hexagonal CuAlO2 (10-10)/cubic KMnF3 (100); r2SCAN+rVV10 with HSE06 band edges; valence offset (film less substrate): 1.88 eV; conduction offset (film less substrate): 0.308 eV
orthorhombic La3TaO7 (110)/α-CaF2 (111); r2SCAN+rVV10 with HSE06 band edges; valence offset (film less substrate): 3.97 eV; conduction offset (film less substrate): -0.594 eV
hexagonal CdS (11-20)/cubic BeS (110); r2SCAN+rVV10 with HSE06 band edges; valence offset (film less substrate): 0.0737 eV; conduction offset (film less substrate): -1.81 eV
Pnma SrSnO3(001) on R-3 CaSnO3(10-14), fit 2; r2SCAN+rVV10 with HSE06 band edges; valence offset (film less substrate): -0.0165 eV; conduction offset (film less substrate): -1.25 eV
B1 MgO (100)/rhombohedral KSmS2 (10-14); r2SCAN+rVV10 with HSE06 band edges (remark: 4f levels left out); valence offset (film less substrate): -0.950 eV; conduction offset (film less substrate): 2.65 eV
tetragonal ZnGa2Se4 (100)/SiO2 (001) (P41212); r2SCAN+rVV10 with HSE06 band edges; valence offset (film less substrate): 3.56 eV; conduction offset (film less substrate): -1.57 eV
tetragonal PbClF (001)/cubic SrZrO3 (100); r2SCAN+rVV10 with HSE06 band edges; valence offset (film less substrate): -0.880 eV; conduction offset (film less substrate): -1.44 eV
TiO2 (101) (I41/amd)/cubic La2Hf2O7 (110); r2SCAN+rVV10 with HSE06 band edges; valence offset (film less substrate): -0.311 eV; conduction offset (film less substrate): -2.62 eV
tetragonal ZnF2 (110)/zircon-type ZrSiO4 (100); r2SCAN+rVV10 with HSE06 band edges; valence offset (film less substrate): -0.438 eV; conduction offset (film less substrate): -0.774 eV
P-6m2 GaSe(0001) on Pnma GeSe(100); r2SCAN+rVV10 with HSE06 band edges; valence offset (film less substrate): -0.568 eV; conduction offset (film less substrate): -0.120 eV
Fm-3m CaS(100) on I-4 ZnAl2Se4(100); r2SCAN+rVV10 with HSE06 band edges; valence offset (film less substrate): 2.12 eV; conduction offset (film less substrate): 2.29 eV
cubic SrTe (100)/hexagonal GaN (10-10); r2SCAN+rVV10 with HSE06 band edges; valence offset (film less substrate): 1.01 eV; conduction offset (film less substrate): 0.0103 eV